Simulation summary

Compound & Space group & System & Method & Remark & Result \\
\hline
BaCaAg2P2 & P-3m1 & electrons & HSE06 + SOC & - & Seebeck coefficient at room temperature and a carrier concentration of 1e+18 cm⁻³ -538 μV/K; Seebeck coefficient at room temperature and a carrier concentration of 1e+19 cm⁻³ -342 μV/K; Seebeck coefficient at room temperature and a carrier concentration of 1e+20 cm⁻³ -162 μV/K; Seebeck coefficient at room temperature and a carrier concentration of 1e+21 cm⁻³ -55 μV/K \\
RbAuCl4 & C2/c & at 300 K & r2SCAN+rVV10 & - & phonon thermal conductivity in the a direction inside one 100 nm grain 0.48 W/mK; lattice thermal conductivity κ$_{L}$ of an individual 100 nm crystallite along the b axis 0.42 W/mK; c-axis κ$_{ph}$ within one 100 nm crystallite 0.38 W/mK \\
SrAsO$_{3}$ & P1 & - & r2SCAN meta-GGA & - & low-frequency dielectric constant 8.4 \\
LiUO$_{2}$(PO$_{4}$)·4H$_{2}$O & P4/n & - & r2SCAN+rVV10 & - & minimum hydrogen–oxygen bond distance d$_{min}$ 0.98 Å; minimum phosphorus–oxygen bond distance d$_{min}$ 1.54 Å; minimum uranium–oxygen bond distance d$_{min}$ 1.78 Å; minimum lithium–oxygen bond distance d$_{min}$ 1.94 Å \\
SrBiGaO$_{5}$ & C2/c & - & r2SCAN meta-GGA & has imaginary modes & most negative phonon frequency -13 cm⁻¹; phonon cutoff frequency 729 cm⁻¹ \\
ZnAs & Pbca & - & r2SCAN meta-GGA & - & theoretical lowest direct bandgap 1.03 eV \\
Rb2SnO2 & P212121 & at 300 K & r2SCAN meta-GGA & - & cubic anharmonic force as a percentage of the harmonic force at classical thermal displacements 25; 4ph percentage of the scattering rate of heat-carrying modes 16; coherence contribution to lattice thermal conductivity in percent 23 \\
BaAgAlF$_{6}$ & P312 & mobile holes (h⁺) & r2SCAN + SOC & The holes are so heavy that they may hop rather than move in bands, which the calculation assumes & Seebeck coefficient at room temperature and a carrier concentration of 1e+18 cm⁻³ 815 μV/K; Seebeck coefficient at room temperature and a carrier concentration of 1e+19 cm⁻³ 617 μV/K; Seebeck coefficient at room temperature and a carrier concentration of 1e+20 cm⁻³ 418 μV/K; Seebeck coefficient at room temperature and a carrier concentration of 1e+21 cm⁻³ 220 μV/K \\
CrTi$_{2}$S$_{6}$ & C2/m & at 300 K & r2SCAN+rVV10 & - & cubic anharmonic force as a percentage of the harmonic force at classical thermal displacements 18; 4ph percentage of the scattering rate of heat-carrying modes 5; coherence contribution to lattice thermal conductivity in percent 2 \\
Cs$_{3}$CdCl$_{5}$ & I4/mcm & conduction electrons & r2SCAN + SOC & - & (S²σ/τ)_max at room temperature 3.0 ×10¹⁰ W/(m K² s); (S²σ/τ)_max at T = 600 K 7.8 ×10¹⁰ W/(m K² s); (S²σ/τ)_max at T = 900 K 12 ×10¹⁰ W/(m K² s) \\
zinc-blende GeSi & - & - & r2SCAN meta-GGA & - & largest thickness-shear coupling k² 0.0 %; largest effective transverse piezoelectric coefficient of a clamped film 0.04 C m⁻²; highest figure of merit for piezoelectric energy harvesting 0 GPa \\
SrAu$_{2}$P$_{4}$ & Fddd & at 300 K & r2SCAN meta-GGA & - & lattice thermal conductivity (κ$_{l}$) along [100] 3.1 W/mK; κ$_{L}$ along b 3.5 W/mK; lattice part of the thermal conductivity along c 0.75 W/mK \\